Calculations on the reaction B-C + NH3 → B-NH2 + H-C of one molecule with one B-C bond in non-crystalline SiBCN with 8 atom % H (represented by Si28B24N54C8H10) (at one 1.62 Å bond picked as typical, with the attacked B bonded to 2 N and 1 C, and the leaving C to 3 B and 1 Si at angles of 104°, 113° and 133° to the bond, before the molecule comes) with r²SCAN+rVV10 (remark: the glass is a bond-switching model) yield a Bader atomic charge Q of the attacked boron centre of 2.14 e and a QTAIM charge of the leaving C atom of -2.61 e.